DFT results

Task: estimate the r2SCAN result for Bi1 La2 Pd4 Sn3 (P-4m2, #115).
Answer: imaginary dielectric function ε2 (interband only) at 0.5 eV 71, imaginary dielectric function ε2 (interband only) at 0.75 eV 39, imaginary dielectric function ε2 (interband only) at 1 eV 26, imaginary dielectric function ε2 (interband only) at 1.25 eV 20, imaginary dielectric function ε2 (interband only) at 1.5 eV 14 and imaginary dielectric function ε2 (interband only) at 2 eV 12

Q: What does r2SCAN give for SrCu6P2 (P4/mmm)?
A: The Cu 3d orbital occupancy per atom is 9.8, the occupied Cu 3d band centre relative to EF is -3.14 eV, the P 3p orbital occupancy per atom is 4.4 and the occupied P 3p band centre relative to EF is -3.72 eV.